According to ωB97M-V/SMD//B3LYP-D4, SiH₂(OH)–GeH₃ + H₃O⁺(aq) (Si–Ge acid hydrolysis, SiGe cluster model) (extra explicit H2O: 3, etchant: 1 mol/L, pathway: direct, no adduct) (remark: this method missed its lab check; probably too high, as the hydronium must stay beside the bond) has a ΔE_elec of the reactant complex vs. separated reactants of -32.0 kJ mol⁻¹, an electronic energy of the first transition state relative to the separated reactants (Si-O forms, Si-Ge breaks and H transfer) of 67.5 kJ/mol, an electronic energy of the reaction intermediate (bond broken, new group bound to the centre) relative to the isolated reactants of 48.5 kJ mol⁻¹, an Eel(TS2, 2 H transfers) − Eel(separated reactants) of 56.8 kJ mol⁻¹ and an electronic energy ΔE of the product complex referenced to the free reactants of -104.5 kJ mol⁻¹.
At the ωB97M-V/SMD//B3LYP-D4 level, the aqueous cleavage of the Ti-O bond of Ti(OH)2F-OTi(OH)3 (a cluster model of TiO2) by HF2⁻ (3 further explicit waters, etchant at 1 mol/L, a path on which the metal first binds the new group) (remark: this method missed its lab check; includes the metal's uptake of water; the metal may hold too few waters; forms with a further bridge, which can be much lower, were left out) shows a ΔE_elec of the reactant complex vs. separated reactants of -91.2 kJ mol⁻¹, an electronic energy of the first saddle point (Ti–F bond formation) measured from the separated reactants of -75.7 kJ mol⁻¹, an electronic energy ΔE of intermediate 1 (bond unbroken, new ligand other than H₂O on the metal centre) with respect to the free reactants of -138.3 kJ mol⁻¹ and an electronic energy of the third transition state (Ti–O bond breaking) with respect to the separated reactants of -112.8 kJ mol⁻¹.
According to ωB97M-V/SMD//B3LYP-D4, the wet-etch reaction in which aqueous HF₂⁻ breaks the Si-Si bond of silicon modeled as a SiF₃-Si(OH)₃ cluster (explicit solvation by 3 further H2O, 1 mol dm⁻³ etchant, by an associative mechanism) (remark: this method missed its lab check) has a ΔE_elec of the reactant complex vs. separated reactants of -59.6 kJ mol⁻¹, an electronic energy of the first saddle point (Si–F bond formation) measured from the separated reactants of -67.2 kJ mol⁻¹, a relative electronic energy of the first intermediate (adduct, separated reactants = 0) of -98.8 kJ mol⁻¹, a ΔE(TS2) relative to separated reactants, Si-F bond formation with H transfer of -72.7 kJ mol⁻¹, an INT2 (adduct) electronic energy relative to infinitely separated reactants of -101.0 kJ mol⁻¹ and an electronic energy of the third transition state relative to the separated reactants (Si-Si breaks) of -45.5 kJ/mol.
At the ωB97M-V/SMD//B3LYP-D4 level, the aqueous cleavage of the Al-N bond of AlCl2(H2O)-NH2 (a cluster model of AlN) by OH⁻ (3 further explicit waters, etchant at 1 mol/L, hydrolysis) (remark: this method missed its lab check; includes the metal's uptake of water; the metal may hold too few waters) shows a ΔE_elec of the reactant complex vs. separated reactants of -133.8 kJ mol⁻¹, an Eel(TS) − ΣE_el(isolated reactants) for Al–N cleavage of -94.0 kJ mol⁻¹ and an electronic energy ΔE of the product complex referenced to the free reactants of -138.0 kJ mol⁻¹.
At the ωB97M-V/SMD//B3LYP-D4 level, aqueous-phase scission of the silicon–oxygen bond in SiH(GeH₃)₂-OH (a molecular model for SiGe) by HF (explicit solvation by 3 further H2O, 1 mol dm⁻³ etchant, by an associative mechanism) (remark: this method missed its lab check) shows a ΔE_elec of the reactant complex vs. separated reactants of -37.6 kJ mol⁻¹, an Eel(TS1) − Eel(separated reactants) for Si–F bond formation with 2 H transfers of 2.7 kJ mol⁻¹, an Eel(adduct intermediate) − Eel(separated reactants) of -7.1 kJ mol⁻¹, a ΔE‡_elec (separated reactants → TS2, Si–O bond rupture, 2 × H transfer) of -1.1 kJ mol⁻¹ and an electronic energy ΔE of the product complex referenced to the free reactants of -49.3 kJ mol⁻¹.
At the ωB97M-V/SMD//B3LYP-D4 level, the aqueous oxidation of the Si-H bond of Si(SiH3)F2-H (a cluster model of silicon) by H2O2 with HF (3 further explicit waters, etchant at 1 mol/L, its parts already together, multistep oxidation) (remark: this method missed its lab check) shows a ΔE_elec of the reactant complex vs. separated reactants of -24.0 kJ mol⁻¹, a relative electronic energy of TS1 (Si–O formation and H transfer, separated reactants set to zero) of -14.0 kJ mol⁻¹, an Eel(adduct intermediate) − Eel(separated reactants) of -13.7 kJ mol⁻¹, an electronic energy of the second transition state relative to the separated reactants, H-O forms, Si-H breaks, O-O breaks and H transfer of 39.8 kJ mol⁻¹ and an electronic energy ΔE of the product complex referenced to the free reactants of -519.5 kJ mol⁻¹.
According to ωB97M-V/SMD//B3LYP-D4, Zr-O bond scission in Zr(OH)₃-OSi(OH)₃ (Zr silicate cluster model) by H₂O₂ in water without O-O bond cleavage (3 additional explicit H₂O, etchant at 1 mol L⁻¹, path starting with binding of the new group at the metal center) (remark: this method missed its lab check; includes the metal's uptake of water; the metal may hold too few waters; forms with a further bridge, which can be much lower, were left out) has a ΔE_elec of the reactant complex vs. separated reactants of -118.8 kJ mol⁻¹ and a ΔE‡ of TS3 for 2 H transfers, measured from the separated reactants of -95.9 kJ mol⁻¹.
According to ωB97M-V/SMD//B3LYP-D4, the Si–H hydrolysis step for SiH₂(SiH₃)-H in water, facilitated by NH₃ (silicon cluster model) (explicit solvation by 3 further H2O, 1 mol dm⁻³ etchant, by an associative mechanism) (remark: this method missed its lab check) has a ΔE_elec of the reactant complex vs. separated reactants of -17.8 kJ mol⁻¹, a relative electronic energy of TS1 (Si–O formation and H transfer, separated reactants set to zero) of 23.0 kJ mol⁻¹, an Eel(adduct intermediate) − Eel(separated reactants) of 12.5 kJ mol⁻¹, an electronic energy of the second transition state relative to the separated reactants (Si-N forms, Si-H breaks and H transfer) of 49.1 kJ/mol and an electronic energy ΔE of the product complex referenced to the free reactants of -56.4 kJ mol⁻¹.
According to ωB97M-V/SMD//B3LYP-D4, the aqueous cleavage of the Si-H bond of SiH(SiH3)(OH)-H (a cluster model of silicon) by F⁻ (3 further explicit waters, etchant at 1 mol/L, associative path) (remark: this method missed its lab check) has a ΔE_elec of the reactant complex vs. separated reactants of -44.2 kJ mol⁻¹, an Eel(adduct intermediate) − Eel(separated reactants) of -42.0 kJ mol⁻¹, an electronic energy of the second transition state relative to the separated reactants (Si-H breaks and 2 H transfers) of 24.5 kJ/mol and an electronic energy ΔE of the product complex referenced to the free reactants of -84.3 kJ mol⁻¹.
According to ωB97M-V/SMD//B3LYP-D4, HF-induced splitting of GeH(OH)₂-SiH₃ (SiGe model cluster) at its Ge–Si bond with H₃O⁺ as co-reactant under aqueous conditions (associative mechanism, 3 additional explicit waters, preformed etchant complex at 1 mol/L) (remark: this method missed its lab check) has a ΔE_elec of the reactant complex vs. separated reactants of -56.4 kJ mol⁻¹, an Eel(TS1) − Eel(separated reactants) for Ge–F bond formation with 2 H transfers of -29.7 kJ mol⁻¹, an Eel(adduct intermediate) − Eel(separated reactants) of -68.6 kJ mol⁻¹, a ΔE‡_elec (separated reactants → TS2, Ge–Si bond rupture, 4 × H transfer) of 113.3 kJ mol⁻¹ and an electronic energy ΔE of the product complex referenced to the free reactants of -77.6 kJ mol⁻¹.
At the ωB97M-V/SMD//B3LYP-D4 level, HF₂⁻ attack on a GeH₂(SiH₃)-SiH₃ cluster representing SiGe with Ge–Si bond rupture in aqueous medium (extra explicit H2O: 4, etchant: 1 mol/L, pathway: direct, no adduct) (remark: this method missed its lab check) shows a ΔE_elec of the reactant complex vs. separated reactants of -21.0 kJ mol⁻¹, an electronic energy of the transition state relative to the separated reactants, Ge-F forms, Ge-Si breaks and H transfer of 114.2 kJ mol⁻¹ and an electronic energy ΔE of the product complex referenced to the free reactants of -27.6 kJ mol⁻¹.
At the ωB97M-V/SMD//B3LYP-D4 level, neutral Si–N hydrolysis of Si(OH)₃-NHSiH₃ (Si3N4 cluster model) in water (in neat water with 4 additional explicit waters, associative route) (remark: this method missed its lab check) shows a ΔE_elec of the reactant complex vs. separated reactants of -51.8 kJ mol⁻¹, an electronic energy of the first saddle point (Si–O bond formation) measured from the separated reactants of 10.3 kJ mol⁻¹, a relative electronic energy of the first intermediate (adduct, separated reactants = 0) of 3.5 kJ mol⁻¹, an electronic energy of the second transition state (hydrogen transfer) with respect to the isolated reactants of 22.3 kJ mol⁻¹, an INT2 (adduct) electronic energy relative to infinitely separated reactants of 18.6 kJ mol⁻¹ and a ΔE‡ of TS3 for 2 H transfers, measured from the separated reactants of 23.2 kJ mol⁻¹.
At the ωB97M-V/SMD//B3LYP-D4 level, H₂PO₄⁻ attack on a Si(CH₃)₂(NH₂)-NHSiH₃ cluster representing SiCN with Si–N bond rupture in aqueous medium (explicit solvation by 3 further H2O, 1 mol dm⁻³ etchant, by an associative mechanism) (remark: this method missed its lab check) shows a ΔE_elec of the reactant complex vs. separated reactants of -56.3 kJ mol⁻¹, an electronic energy of the first saddle point (Si–O bond formation) measured from the separated reactants of -28.4 kJ mol⁻¹, a relative electronic energy of the first intermediate (adduct, separated reactants = 0) of -77.8 kJ mol⁻¹, an electronic energy of the second transition state (hydrogen transfer) with respect to the isolated reactants of -39.8 kJ mol⁻¹, an INT2 (adduct) electronic energy relative to infinitely separated reactants of -80.7 kJ mol⁻¹ and an electronic energy of the third transition state (Si–N bond breaking) with respect to the separated reactants of -67.3 kJ mol⁻¹.
At the ωB97M-V/SMD//B3LYP-D4 level, hydrolysis of Si(CH₂CH₂CF₃)(CH₃)₂-OSiH₃ at the Si-O bond by H2O in water (cluster model of a silylated oxide or low-k film) (in neat water with 3 additional explicit waters, associative route) (remark: this method missed its lab check) shows a ΔE_elec of the reactant complex vs. separated reactants of -29.2 kJ mol⁻¹, an electronic energy of the first saddle point (Si–O bond formation) measured from the separated reactants of 86.1 kJ mol⁻¹, an Eel(adduct intermediate) − Eel(separated reactants) of 77.3 kJ mol⁻¹, a relative electronic energy of transition state 2 (Si-O scission and H transfer, separated reactants as zero) of 91.2 kJ mol⁻¹ and an electronic energy ΔE of the product complex referenced to the free reactants of -19.9 kJ mol⁻¹.
At the ωB97M-V/SMD//B3LYP-D4 level, the aqueous cleavage of the Si-Ge bond of Si(GeH3)(OH)2-GeH3 (a cluster model of SiGe) by F⁻ (no further explicit waters, etchant at 1 mol/L, associative path) (remark: this method missed its lab check; with so few waters the separated reactants lie too high, so the etchant seems too reactive) shows a ΔE_elec of the reactant complex vs. separated reactants of -59.0 kJ mol⁻¹, an electronic energy of the first saddle point (Si–F bond formation) measured from the separated reactants of -52.9 kJ mol⁻¹, a relative electronic energy of the first intermediate (adduct, separated reactants = 0) of -89.8 kJ mol⁻¹, a ΔE_elec of the Si–Ge bond-breaking transition state TS2 vs. separated reactants of -87.6 kJ mol⁻¹, an electronic energy ΔE of intermediate 2 (after bond scission, with a new group bound to the centre) referenced to the free reactants of -95.6 kJ mol⁻¹ and a TS3 electronic energy (H transfer, vs. free reactants) of -67.3 kJ mol⁻¹.